Calculated properties

## YAg5Al2 (I4/mmm)
PET-OMat-S (machine-learned potential) results
ΔE_f: -0.1 eV/atom

## monoclinic Cu2HgCdMg4Se8 (#6)
PET-MAD-S 1.6 (machine-learned potential) results
ΔE_f: -0.9 eV/atom

## rhombohedral SnNiAu2 (#160)
BEEF-vdW results
ΔE_f: 0.0 eV/atom

## rhombohedral Be5Cd2S7 (#160)
PET-OMat-S (machine-learned potential) results
ΔE_f: -0.8 eV/atom

## Ta3NbW2Ag2 (Pmm2)
GGA-PBEsol results
ΔE_f: 0.2 eV/atom

## trigonal BiSF (#156)
rev-vdW-DF2 results
ΔE_f: -1.3 eV/atom

## orthorhombic Ru4Fe5Si3 (#44)
DFT-LDA results
remark: doubtful: it includes the strain energy of another functional's geometry
ΔE_f: -0.3 eV/atom

## rhombohedral Pb2Ge5SeTe6 (#160)
GGA-PBEsol results
ΔE_f: -0.2 eV/atom

## cubic PbAu2Gd (#225)
GGA-PBEsol results
ΔE_f: -0.6 eV/atom

## monoclinic InAlAg2S2Te2 (#5)
HSE results
ΔE_f: -0.6 eV/atom

## D019 Co3W
PET-OMat-S (machine-learned potential) results
ΔE_f: -0.1 eV/atom

## FeRh2In (P4/mmm)
WC results
remark: doubtful: it includes the strain energy of another functional's geometry
ΔE_f: -0.2 eV/atom

## orthorhombic Sn6Mn5 (#71)
GGA-PBEsol results
remark: not the ground state
ΔE_f: 0.2 eV/atom

## orthorhombic Tl2SnGeP4 (#42)
WC results
remark: doubtful: it includes the strain energy of another functional's geometry
ΔE_f: 0.2 eV/atom

## tetragonal Ag3CoSc4 (#123)
PET-OMat-S (machine-learned potential) results
ΔE_f: -0.3 eV/atom

## tetragonal Co2RhMgC (#123)
mBEEF results
remark: doubtful: it includes the strain energy of another functional's geometry
ΔE_f: -0.1 eV/atom